gas-phase reaction SiH3(iBu) → SiH3 + iBu by PBE0-D3(BJ) => Si-C bond length to the leaving ligand in the reactant 1.878 Å, total WMBO to the leaving ligand 0.94, relaxed stretching force constant of the bond being broken 276 N/m, sum of Bader atomic charges over the leaving ligand in the reactant -0.67 e, ΔE_elec for dissociation into unrelaxed fragments 396 kJ/mol
the gas-phase reaction SiMe3(CH2Ph) → SiMe3 + CH2Ph by PBE0-D3(BJ) => Si-C bond length to the leaving ligand in the reactant 1.896 Å, total WMBO to the leaving ligand 0.83, relaxed stretching force constant of the bond being broken 257 N/m, sum of Bader atomic charges over the leaving ligand in the reactant -0.71 e, ΔE_elec for dissociation into unrelaxed fragments 386 kJ/mol
the gas-phase reaction Si(vinyl)(NMe2)3 → Si(NMe2)3 + vinyl by PBE0-D3(BJ) => Si-C bond length to the leaving ligand in the reactant 1.865 Å, total WMBO to the leaving ligand 0.81, relaxed stretching force constant of the bond being broken 292 N/m, sum of Bader atomic charges over the leaving ligand in the reactant -0.74 e, ΔE_elec for dissociation into unrelaxed fragments 446 kJ/mol
the gas-phase reaction SiH3(dmp) → SiH3 + dmp, dmp: 3-dimethylaminopropyl by PBE0-D3(BJ) => Si-C bond length to the leaving ligand in the reactant 1.890 Å, Si-N bond length to the leaving ligand in the reactant 2.758 Å, total WMBO to the leaving ligand 0.99, relaxed stretching force constant of the bond being broken 268 N/m, sum of Bader atomic charges over the leaving ligand in the reactant -0.65 e, ΔE_elec for dissociation into unrelaxed fragments 415 kJ/mol
gas-phase reaction SiMe3(CF3) → SiMe3 + CF3 by PBE0-D3(BJ) => Si-C bond length to the leaving ligand in the reactant 1.939 Å, total WMBO to the leaving ligand 0.79, relaxed stretching force constant of the bond being broken 251 N/m, sum of Bader atomic charges over the leaving ligand in the reactant -0.78 e, ΔE_elec for dissociation into unrelaxed fragments 400 kJ/mol
the gas-phase reaction SiF3(dmp) → SiF3 + dmp, dmp: 3-dimethylaminopropyl by PBE0-D3(BJ) => Si-C bond length to the leaving ligand in the reactant 1.869 Å, Si-N bond length to the leaving ligand in the reactant 2.266 Å, total WMBO to the leaving ligand 1.08, sum of Bader atomic charges over the leaving ligand in the reactant -0.59 e, ΔE_elec for dissociation into unrelaxed fragments 510 kJ/mol
gas-phase reaction SiMe3(SiH3) → SiMe2(SiH3) + Me by PBE0-D3(BJ) => Si-C bond length to the leaving ligand in the reactant 1.878 Å, total WMBO to the leaving ligand 0.92, relaxed stretching force constant of the bond being broken 278 N/m, ΔE_elec for dissociation into unrelaxed fragments 409 kJ/mol
gas-phase reaction SiMe3(CF3) → SiMe2(CF3) + Me by PBE0-D3(BJ) => Si-C bond length to the leaving ligand in the reactant 1.863 Å, total WMBO to the leaving ligand 0.91, relaxed stretching force constant of the bond being broken 295 N/m, sum of Bader atomic charges over the leaving ligand in the reactant -0.68 e, ΔE_elec for dissociation into unrelaxed fragments 429 kJ/mol
gas-phase reaction Si(nPr)(NMe2)3 → Si(NMe2)3 + nPr by PBE0-D3(BJ) => Si-C bond length to the leaving ligand in the reactant 1.876 Å, total WMBO to the leaving ligand 0.82, relaxed stretching force constant of the bond being broken 278 N/m, sum of Bader atomic charges over the leaving ligand in the reactant -0.71 e, ΔE_elec for dissociation into unrelaxed fragments 415 kJ/mol
the gas-phase reaction Si(CF3)(NMe2)3 → Si(NMe2)3 + CF3 by PBE0-D3(BJ) => Si-C bond length to the leaving ligand in the reactant 1.959 Å, total WMBO to the leaving ligand 0.70, relaxed stretching force constant of the bond being broken 231 N/m, sum of Bader atomic charges over the leaving ligand in the reactant -0.80 e, ΔE_elec for dissociation into unrelaxed fragments 407 kJ/mol
the gas-phase reaction SiH2(C2H4) → SiH2 + C2H4 by PBE0-D3(BJ) => Si-C bond length to the leaving ligand in the reactant 1.847 Å, total WMBO to the leaving ligand 1.86, sum of Bader atomic charges over the leaving ligand in the reactant -1.23 e, ΔE_elec for dissociation into unrelaxed fragments 422 kJ/mol
the gas-phase reaction SiMe3(iBu) → SiMe3 + iBu by PBE0-D3(BJ) => Si-C bond length to the leaving ligand in the reactant 1.888 Å, total WMBO to the leaving ligand 0.88, relaxed stretching force constant of the bond being broken 269 N/m, sum of Bader atomic charges over the leaving ligand in the reactant -0.70 e, ΔE_elec for dissociation into unrelaxed fragments 407 kJ/mol